Simulation summary

Q: What does r²SCAN+rVV10 give for NaLi₂Bi in No. 225?
A: The calculated band gap is 0.8 eV.

Q: What does r²SCAN+rVV10 give for YAl₂AsSe₆ in No. 6?
A: The net magnetization is 0.0 μB/atom.

Q: What does r²SCAN+rVV10 give for Sn3OS2 in Cmcm?
A: The ρ_calc is 5.30 g/cm^3, the energy relative to competing phases is 77 meV per atom and the cohesive energy (E_coh) is 3.99 eV per atom.

Task: estimate the r²SCAN+rVV10 result for ScCrS3 in R3c.
Answer: maximum local moment m_max 2.75 μ_B, spontaneous magnetization 0.37 T and lowest energy among non-FM spin configurations, referenced to FM 6.4 meV per magnetic atom

Task: estimate the DFT (r2SCAN) result for HBO2 in R-3m.
Answer: net magnetization 0.0 μB/atom

Task: estimate the DFT (r2SCAN) result for PdBr2 in Pnnm (temperature: 600, carriers: electrons, doping: 21).
Answer: deformation potential constant E_1 for electrons 0.6 eV and high-frequency dielectric constant used as input to AMSET 8.7

Q: What does r²SCAN+rVV10 give for Sr₂AgPI₂ in No. 194?
A: The E_form is -1.4 eV per atom.

Task: estimate the DFT (r2SCAN) result for full-Heusler MgPd₂Sb.
Answer: E_form -0.6 eV per atom

Task: estimate the DFT (r2SCAN) result for MgGaCl₃ in No. 160.
Answer: calculated smallest direct gap 4.47 eV

In the lab, TeO2 (P41212) shows a cohesive energy of 3.57 eV per atom (heats of formation). In the lab, TeO2 (α (paratellurite), P41212) shows a density of 6 g/cm³ (single crystal).
Task: estimate the r²SCAN+rVV10 result for tellurium(IV) oxide (TeO₂) in No. 19.
Answer: ρ_calc 5.84 g/cm^3, energy relative to competing phases -60 meV per atom and cohesive energy (E_coh) 3.85 eV per atom

Task: estimate the r²SCAN+rVV10 result for BeC₂N₃ in No. 12.
Answer: ρ_calc 1.71 g/cm^3, energy relative to competing phases 649 meV per atom, cohesive energy (E_coh) 5.41 eV per atom and total density of states (TDOS) at E_F 0.10 per eV per atom

Q: What does DFT (r2SCAN) give for KBeB₃O₆ in No. 146?
A: The cell volume per atom is 12 Å^3/atom.

In the lab, InSe (γ, R3m) shows a hole mass of 0.73 m_e (in the basal plane, photoluminescence).
Q: What does r²SCAN+rVV10, averaged at 300 K give for epsilon-indium(II) selenide?
A: The average hole effective mass is 0.30 m_0.

Q: What does r²SCAN+rVV10 give for Cd₃SbI₃ in No. 6?
A: The ρ_calc is 5.01 g/cm^3, the energy relative to competing phases is 35 meV per atom and the cohesive energy (E_coh) is 2.04 eV per atom.

Q: What does r²SCAN+rVV10 give for KCrTe₃ in No. 63?
A: The E_form is -0.6 eV per atom.

Q: What does DFT (r2SCAN) give for Na₄LiAuBi₂ in No. 187?
A: The calculated band gap is 0.0 eV.

Task: estimate the linear response in PBEsol result for NaCuAs in No. 129.
Answer: electron-phonon coupling strength 0.32

Task: estimate the DFT (r2SCAN) result for FrLaO₂ in No. 166.
Answer: net magnetization 0.0 μB/atom

Q: What does DFT (r2SCAN) give for chalcopyrite manganese germanium diarsenide?
A: The E_form is -0.2 eV per atom.

Task: estimate the r²SCAN+rVV10 result for Ti3InN in Pm-3m.
Answer: E_form -1.0 eV per atom

Task: estimate the isotropic Eliashberg theory in PBEsol result for LiMgPtSb in No. 216.
Answer: superconducting T_c within the isotropic approximation to Eliashberg theory 0.0 K

Q: What does DFT (r2SCAN) give for Ni₄Ge₃P₉ in No. 8 (NM calculation)?
A: The E_form is -0.3 eV per atom.

Task: estimate the DFT (r2SCAN) result for LiBa2ScPb2 in P-4m2.
Answer: calculated smallest direct gap 0.32 eV

Q: What does r²SCAN+rVV10 give for AuCrSeS in No. 160?
A: The E_form is -0.6 eV per atom.